[G0W0@ωB97X-D3(BJ)//ωB97X-D3(BJ)] gaseous Ni(NMe2)2, name: bis(dimethylamido)nickel (remark: not checked against measurements; a ground state's spin is unsure): binding energy of occupied level 25 (counted from the highest, with levels of like energy grouped) = 15.8 eV, binding energy of occupied level 26 (counted from the highest, with levels of like energy grouped) = 15.9 eV, binding energy of occupied level 27 (counted from the highest, with levels of like energy grouped) = 19.7 eV, binding energy of occupied level 28 (counted from the highest, with levels of like energy grouped) = 19.9 eV, binding energy of occupied level 29 (counted from the highest, with levels of like energy grouped) = 22.6 eV, binding energy of occupied level 30 (counted from the highest, with levels of like energy grouped) = 27.0 eV
[r²SCAN+rVV10] w-Al0.67Sc0.33N(0001) capacitor (Pd(110) electrodes, shorted, V = 0), N = 8 cation planes, ordered zigzag-chain alloy, fcc Pd electrodes strained to the film, atomically sharp single-domain model, at the interface P is directed toward (remark: not checked against measurements; the electrode is strained by up to 5.6%; an electrode reconstructed): areal density of contacts from the film's N to the electrode's Pd = 3.6 per nm², shortest length of contacts from the film's N to the electrode's Pd = 2.33 Å, mean length of contacts from the film's N to the electrode's Pd = 2.37 Å, areal density of contacts from the film's Al to the electrode's Pd = 16.9 per nm², shortest length of contacts from the film's Al to the electrode's Pd = 2.49 Å, mean length of contacts from the film's Al to the electrode's Pd = 2.66 Å
[PBEsol on HSE06 geometries] bixbyite In2O3, Ir on the In site (Ir(In)), charge +3, spin 3/2, on the In site with 6 O at a mean 2.18 Å, about S6 symmetry, nucleus: In with 6 O at 2.16 to 2.24 Å, 5.08 Å from the atom with the most spin, mean of 6 alike (remark: the isotropic part lacks core polarization): isotropic ¹¹⁵In hyperfine coupling a = -4.40 MHz, axial ¹¹⁵In hyperfine coupling b (A∥ = a + 2b) = 0.10 MHz
[r²SCAN on r²SCAN+rVV10 geometries] a-SiO_x with x = 1.75 (simulation cell: Si40O70), reaction Si-O + HCl → Si-Cl + H-O of one molecule with one Si-O bond, via the lowest-energy TS located among the bonds studied (remark: barely checked against measurements; the glass is a bond-switching model; probably about 0.2 eV too low, to judge by coupled cluster on molecules): activation barrier (from the molecule's lowest state beside the bond) = 0.58 eV